## Hf$_{5}$Si$_{3}$ (space group #193), Ca incorporated on the Hf sublattice (CaHf) (15-fold site), on 1 of 20 sublattice sites
HSE06 results
electronic density of states near the Fermi level (within about 0.4 eV): 0.351 states/eV per atom

## Mg2Cd4SSe5 (space group Pm), neutral Se vacancy (site 5 of 5), 48-atom cell, from the pure elements
PBEsol results
defect formation energy: 3.30 eV

## La$_{5}$Mg$_{6}$Sr, slab model of the (001) surface, ~8 Å slab cut parallel to {110} of the cubic parent structure, with Lu occupying the outermost La sites
optB88-vdW results
WF: 2.91 eV

## Sr2NH (space group R-3m)
PBEsol+D3(BJ) results
remark: doubtful: it includes the strain energy of another functional's geometry
formation energy per atom: -0.80 eV/atom

## Pb$_{7}$S$_{8}$Sn (space group #123)
r2SCAN results
calculated HOMO-LUMO gap: 0.123 eV

## D024 Pt$_{3}$Ti (space group #194), Lu incorporated on the Ti sublattice (LuTi) (site 2 of 2), on 1 of 8 sublattice sites
MS-B86bl results
remark: doubtful: it includes the strain energy of another functional's geometry
energy of substitution: -0.38 eV

## Al$_{6}$As$_{3}$In$_{2}$Sb$_{5}$ (space group #160), Te incorporated on the Sb sublattice (TeSb) (site 5 of 5), on 1 of 15 sublattice sites
r2SCAN results
remark: doubtful
energy of substitution: 0.51 eV

## Ba3Sr3Mg2 (space group Immm), (100) surface, 8.9 Å film
SG4 results
calculated band-gap energy: 0.00 eV

## La2Pt3Sn (space group P63/mmc), neutral Pt vacancy (next to 3 Pt), 36-atom cell, from the pure elements
PET-MAD-S 1.6 (machine-learned potential) results
defect formation energy: 1.52 eV

## Pd$_{2}$SbSr (space group #62)
PET-MAD-S 1.6 (machine-learned potential) results
formation energy per atom: -0.84 eV/atom

## ZrTi4Co (space group P4/mmm), (101) surface, 11.4 Å film
r2SCAN results
magnetization M: 0.05 μB/atom

## O$_{2}$V (space group #2)
PBEsol results
magnetization M: 0.33 μB/atom

## Ge$_{12}$PSi$_{29}$Sn$_{6}$ (space group #1)
vdW-DF-cx results
calculated HOMO-LUMO gap: 0.000 eV

## AlCoNb(010) slab (space group #62), d$_{slab}$ = 5.8 Å
HSEsol results
remark: doubtful: it includes the strain energy of another functional's geometry
specific surface energy: 2.46 J/m^2

## MgZn3S3Se (space group P3m1), (11-20) surface, 7.8 Å film
LDA results
ionization energy: 6.31 eV

## BaAgBiSe3 (space group P21/m), Sn substituting for Bi, 1 in 4
PBEsol+D3(BJ) results
remark: doubtful: the moment doesn't fit the electron count, so bands are partly filled on this k-mesh
net μ$_{spin}$ per cell: 0.553 μB
maximum site-projected spin moment: 0.109 μB